{"compound": "amorphous SiOₓ with x = 1.5 (modelled as Si44O66)", "system": "one H2 molecule, at one cell's bottleneck, in a ring of 6 Si and 6 O atoms, centred 2.23 Å from the nearest atom of the undisturbed glass, closest contact H to O 2.46 Å", "method": "r2SCAN on r2SCAN+rVV10 geometries", "remark": "not checked against measurements; the glass is a bond-switching model", "barrier to permeation (highest point of the easiest path through the glass, relative to the free gas) [eV]": 0.39, "barrier to diffusion (highest point of the easiest path through the glass, relative to the lowest site) [eV]": 0.45}
{"compound": "amorphous In-Ga-Zn-O (In:Ga:Zn = 3:1:1)", "system": "O atom (bonded to 3 In; to 2 In and 1 Zn without the defect; 2.65 Å from the defect) at interstitial H (charge -1; as H on metal; nearest metals Zn at 1.6 Å, Zn at 1.7 Å, In at 2.6 Å, In at 2.7 Å and In at 3.5 Å)", "method": "LAK on r2SCAN geometries", "remark": "such values missed their lab check; a learned potential made the glass; usually not the lowest form at this charge; includes a lasting rearrangement of the glass", "quadrupole coupling C_Q of ¹⁷O [MHz]": 4.78}